| crystal | case | method | remark | Mo 3d5/2 core-level binding energy (CLBE, Fermi-level reference, aligned to one measured peak) [eV] | Mo 3d5/2 BE shift from the substrate signal [eV] |
|---|---|---|---|---|---|
| uncovered (110) face of molybdenum | surface Mo atom (bonded to 10 Mo, and to O and C of the adsorbate; level with the adsorbate-free surface's top heavy atom; one of 2 alike) beside intact adsorbed Co(CO)3(NO), θ = 0.89 nm⁻² | PBEsol ΔSCF on r2SCAN+rVV10 geometries | its lab check passed, but had no case like this | 227.84 | -0.06 |